Simulation summary

Q: What does r2SCAN meta-GGA give for a substitutional Rh impurity at the W site (Rh(W)) in tetragonal CaWO4 (12.5% Rh)?
A: The calculated widest gap near the Fermi level is 1.176 eV and the calculated gap between filled and empty levels is 0.451 eV.

Task: estimate the r2SCAN meta-GGA result for MgSnGe2O7 in C2, #5.
Answer: calculated widest gap near the Fermi level 3.505 eV and calculated gap between filled and empty levels 3.505 eV

Q: What does HSEsol give for a substitutional Pb impurity at the Mn site (Pb(Mn)) in Na3Mn2SbO6 in C2/m, #12 (1 in 6)?
A: The calculated widest gap near the Fermi level is 2.832 eV, the calculated gap between filled and empty levels is 2.832 eV, the net spin moment of the cell is 5 μB and the largest spin moment on one atom is 4.446 μB.

Task: estimate the r²SCAN0 result for rutile GeO2.
Answer: calculated widest gap near the Fermi level 5.430 eV and calculated gap between filled and empty levels 5.430 eV
As measured, it has a band gap of 4.68 eV (rutile).

Task: estimate the r²SCAN+D3(BJ) result for a neutral Ga-on-Mo antisite (Ga(Mo)) in MoGaO4 in I41md, #109 (36-atom cell).
Answer: calculated widest gap near the Fermi level 0.357 eV and calculated gap between filled and empty levels 0.335 eV

Task: estimate the HSE06 hybrid DFT result for a substitutional Sn impurity at the Zn site (Sn(Zn)) in rock-salt ZnO (1 in 27).
Answer: calculated widest gap near the Fermi level 1.741 eV and calculated gap between filled and empty levels 1.035 eV
In experiments on undoped ZnO (phase not stated), the band gap is 3.2 eV (probably optical gap).

Task: estimate the SCAN result for Mg2SeTe in P4/mmm, #123.
Answer: calculated widest gap near the Fermi level 1.216 eV and calculated gap between filled and empty levels 1.216 eV

Task: estimate the DFT (PBEsol) result for a substitutional Zr impurity at the Zn site (Zr(Zn)) in LiNbO3-type ZnTiO3 (1 in 8) (remark: doubtful: two programs disagree under PBEsol).
Answer: calculated widest gap near the Fermi level 2.757 eV
As measured, undoped ZnTiO3 (R-3) has a band gap of 3.1 eV.